Computed values

Formula	System	Functional	Remark	Quadrupole coupling C_Q of ⁶⁷Zn [MHz]
amorphous InGaZnO4	Zn atom (bonded to 4 O; 2.22 Å from the defect) at interstitial H (charge -1; as a hydroxyl; nearest metals Zn at 2.2 Å, Zn at 2.3 Å, Ga at 2.4 Å, In at 2.7 Å and In at 3.0 Å)	HSE06 on r2SCAN geometries	such values missed their lab check; a learned potential made the glass; it may ionize in a larger cell; metals trap two of the electrons, and in HSE06 such forms are almost never as stable as charge +1; includes a lasting rearrangement of the glass	19.0